DFT results

formula, case, method, remark, result
amorphous oxide of Ga and Zn in the atomic ratio 5:1, "O atom (bonded to 3 Ga at 1.84 to 1.96 Å), defect-free, quenched sample 4", r2SCAN meta-GGA, such values missed their lab check; a learned potential made the glass, electric quadrupole coupling constant C_Q of the O-17 nucleus 5.31 MHz; asymmetry parameter η of the electric field gradient tensor 0.41
amorphous oxide of Ga and Zn in the atomic ratio 1:5, "O atom (bonded to 4 Zn; 3.70 Å from the defect) at an O vacancy holding one H (charge +1; as H on metal; the missing O was bonded to 1 Ga and 2 Zn; nearest metals Zn at 1.7 Å, Zn at 1.8 Å, Ga at 2.9 Å, Zn at 3.0 Å and Zn at 3.5 Å)", r2SCAN meta-GGA, such values missed their lab check; a learned potential made the glass, electric quadrupole coupling constant C_Q of the O-17 nucleus 2.55 MHz; asymmetry parameter η of the electric field gradient tensor 0.65
a-InGaZnO4 (cooling rate 3 K/ps), "O atom (bonded to 3 In and 1 Zn at 2.06 to 2.55 Å), defect-free, quenched sample 6", r2SCAN meta-GGA, such values missed their lab check; a learned potential made the glass, electric quadrupole coupling constant C_Q of the O-17 nucleus 1.75 MHz; asymmetry parameter η of the electric field gradient tensor 0.38
amorphous indium gallium zinc oxide with an atomic ratio of In:Ga:Zn = 3:2:1, "O atom (bonded to 1 In, 1 Ga and 2 Zn; 3.36 Å from the defect) at an O vacancy (charge +2; the missing O was bonded to 1 In, 2 Ga and 1 Zn; nearest metals In at 2.3 Å, Zn at 2.4 Å, Ga at 2.6 Å, Ga at 2.7 Å and Ga at 3.1 Å)", HSE06 on r²SCAN geometries, such values missed their lab check; a learned potential made the glass, electric quadrupole coupling constant C_Q of the O-17 nucleus -2.65 MHz
amorphous oxide of In and Zn in the atomic ratio 1:1, "O atom (bonded to 1 In and 2 Zn; 3.41 Å from the defect) at interstitial H (charge +1; as a hydroxyl; nearest metals Zn at 2.5 Å, Zn at 2.5 Å, In at 2.7 Å, In at 3.0 Å and In at 3.0 Å)", HSE06 on r²SCAN geometries, such values missed their lab check; a learned potential made the glass, electric quadrupole coupling constant C_Q of the O-17 nucleus -3.47 MHz
amorphous oxide of Ga and Zn in the atomic ratio 1:2, "O atom (bonded to 1 Ga and 3 Zn; 2.83 Å from the defect) at interstitial H (charge -1; as H on metal; nearest metals Zn at 1.7 Å, Ga at 1.8 Å, Ga at 2.7 Å, Zn at 2.8 Å and Zn at 3.0 Å)", r2SCAN meta-GGA, such values missed their lab check; a learned potential made the glass; usually not the lowest form at this charge; includes a lasting rearrangement of the glass, electric quadrupole coupling constant C_Q of the O-17 nucleus 1.76 MHz; asymmetry parameter η of the electric field gradient tensor 0.69
amorphous oxide of Ga and Zn in the atomic ratio 2:1, "O atom (bonded to 3 Ga; 3.96 Å from the defect) at an O vacancy (charge +2; the missing O was bonded to 2 Ga and 2 Zn; nearest metals Ga at 2.1 Å, Zn at 2.2 Å, Ga at 2.4 Å, Ga at 3.5 Å and Zn at 3.5 Å)", LAK on r²SCAN geometries, such values missed their lab check; a learned potential made the glass; includes a lasting rearrangement of the glass, electric quadrupole coupling constant C_Q of the O-17 nucleus 4.92 MHz
amorphous indium gallium zinc oxide with an atomic ratio of In:Ga:Zn = 5:1:6, "O atom (bonded to 1 Ga and 3 Zn; 3.11 Å from the defect) at interstitial H (charge +1; as a hydroxyl; nearest metals Ga at 2.4 Å, In at 2.6 Å, Zn at 2.9 Å, In at 3.1 Å and In at 3.2 Å)", LAK on r²SCAN geometries, such values missed their lab check; a learned potential made the glass, electric quadrupole coupling constant C_Q of the O-17 nucleus 1.78 MHz
amorphous indium gallium zinc oxide with an atomic ratio of In:Ga:Zn = 1:2:1, "O atom (bonded to 1 In, 2 Ga and 1 Zn at 1.89 to 2.35 Å), defect-free, quenched sample 8", r2SCAN meta-GGA, such values missed their lab check; a learned potential made the glass, electric quadrupole coupling constant C_Q of the O-17 nucleus 3.38 MHz; asymmetry parameter η of the electric field gradient tensor 0.53
amorphous oxide of In and Zn in the atomic ratio 1:3, "O atom (bonded to 2 In and 2 Zn; 3.33 Å from the defect) at an O vacancy with one H 3.7 Å away (charge -1; as H on metal; the missing O was bonded to 4 Zn; the metals nearest to the vacant site are Zn at 1.3 Å, Zn at 1.7 Å, Zn at 1.7 Å, Zn at 2.8 Å and In at 3.3 Å)", LAK on r²SCAN geometries, "such values missed their lab check; a learned potential made the glass; it may ionize in a larger cell; metals trap two of the electrons, and in HSE06 such forms are almost never as stable as charge +1; includes a lasting rearrangement of the glass", electric quadrupole coupling constant C_Q of the O-17 nucleus 1.87 MHz
amorphous indium gallium zinc oxide with an atomic ratio of In:Ga:Zn = 1:4:1, "O atom (bonded to 3 Ga and 1 Zn; to 2 Ga and 1 Zn without the defect; 3.33 Å from the defect) at an O vacancy holding one H (charge +1; as H on metal; the missing O was bonded to 1 In, 1 Ga and 1 Zn; nearest metals Ga at 1.9 Å, In at 2.2 Å, Zn at 2.2 Å, Ga at 3.4 Å and Ga at 3.6 Å)", LAK on r²SCAN geometries, such values missed their lab check; a learned potential made the glass, electric quadrupole coupling constant C_Q of the O-17 nucleus -2.59 MHz
amorphous oxide of In and Zn in the atomic ratio 2:1, "O atom (bonded to 4 Zn; 2.98 Å from the defect) at an O vacancy with one H 4.4 Å away (charge -1; as H on metal; the missing O was bonded to 2 In and 2 Zn; the metals nearest to the vacant site are In at 1.8 Å, In at 2.0 Å, Zn at 2.2 Å, Zn at 3.2 Å and In at 3.5 Å)", HSE06 on r²SCAN geometries, "such values missed their lab check; a learned potential made the glass; the structure isn't a minimum in HSE06; it may ionize in a larger cell; metals trap two of the electrons, and in HSE06 such forms are almost never as stable as charge +1", electric quadrupole coupling constant C_Q of the O-17 nucleus -1.15 MHz
amorphous In-Ga-Zn oxide (In:Ga:Zn = 2:3:1), "O atom (bonded to 3 In and 1 Zn; 2.96 Å from the defect) at interstitial H (charge +1; as a hydroxyl; nearest metals Ga at 2.4 Å, Ga at 2.6 Å, In at 2.7 Å, Ga at 2.8 Å and Ga at 3.0 Å)", HSE06 on r²SCAN geometries, "such values missed their lab check; a learned potential made the glass; the sign means little, as η is near 1", electric quadrupole coupling constant C_Q of the O-17 nucleus 2.53 MHz
amorphous Ga-Zn oxide (Ga:Zn = 1:1), "O atom (bonded to 1 Ga and 3 Zn; to 1 Ga and 2 Zn without the defect; 2.70 Å from the defect) at interstitial H (charge -1; as H on metal; nearest metals Zn at 1.6 Å, Zn at 1.8 Å, Ga at 2.9 Å, Zn at 3.2 Å and Zn at 3.3 Å)", LAK on r²SCAN geometries, such values missed their lab check; a learned potential made the glass; usually not the lowest form at this charge, electric quadrupole coupling constant C_Q of the O-17 nucleus 2.72 MHz
amorphous In-Ga-Zn oxide (In:Ga:Zn = 1:3:6), "O atom (bonded to 1 In, 2 Ga and 1 Zn; 2.83 Å from the defect) at an O vacancy holding two H (charge 0; as two H on metals; the missing O was bonded to 2 Ga and 1 Zn; nearest metals Ga at 1.8 Å, Ga at 1.9 Å, Zn at 2.5 Å, Ga at 2.6 Å and Zn at 3.2 Å)", LAK on r²SCAN geometries, "such values missed their lab check; a learned potential made the glass; the sign means little, as η is near 1", electric quadrupole coupling constant C_Q of the O-17 nucleus -3.94 MHz
Ga2O3 with an amorphous structure, "O atom (bonded to 3 Ga; 3.22 Å from the defect) at interstitial H (charge -1; as H on metal; nearest metals Ga at 1.6 Å, Ga at 2.0 Å, Ga at 2.7 Å, Ga at 2.9 Å and Ga at 2.9 Å)", LAK on r²SCAN geometries, such values missed their lab check; a learned potential made the glass; usually not the lowest form at this charge, electric quadrupole coupling constant C_Q of the O-17 nucleus 6.02 MHz